{"compound": "Al3InPSb3", "space_group": "No. 6", "method": "GGA-PBEsol", "energy of mixing ΔE_mix (reference states: Al4PSb3 and In4PSb3, both in space group R3m) [meV per atom]": -4.523}